| formula | space group | case | method | result |
|---|---|---|---|---|
| NbRbCsI6 | F-43m, no. 216 | - | DFT-PBEsol | V/N 40 Å³ per atom |
| Sn3Te | P4/mmm | Sb substituting for Sn (next to 4 Sn and 2 Te), 1 in 24 | DFT (LDA) | DOS near EF (about ±0.4 eV) 0.454 states/eV per atom |
| Ge5Si7 | P-4m2 | Sn substituting for Si (site 1 of 4), 1 in 28 | DFT (LDA) | substitutional energy 0.4 eV |
| tetragonal Nb4N3 | - | Cl on the N site (Cl_N) (site 1 of 2), site fraction 1/15 | DFT-PBEsol | substitutional energy 4.2 eV |